crystal; space group; case; method; remark; electron affinity (EA) [eV]
KTlSe3; Cmc21; (110) surface, 18.0 Å film; TASK; -; 3.31
K3BiO4; P-1; (100) surface, 12.1 Å film; DFT-PBEsol; -; 3.03
HfMnO4; P2/c; (010) surface, t_film = 10.3 Å; DFT-PBEsol; not the ground state; 6.13
InGa2Sb3; Cmc21; (110) surface, t_film = 8.6 Å; TASK; -; 3.27
Mg2HgZnS4; P3m1; (11-20) surface, t_film = 4.0 Å; PBEsol+D3(BJ); -; 3.44
CaTlI3; -; lead substitutional on thallium (PbTl) in a sheet, on 1 of 6 sublattice sites; HSE12; -; 2.66
ScBi4SbTe9; Cm; nanosheet, 1 ML; rVV10; doubtful; 4.57
WMo2S6; Cm; nanosheet, 2-layer-thick film; HSE06+D3(BJ); doubtful; 4.24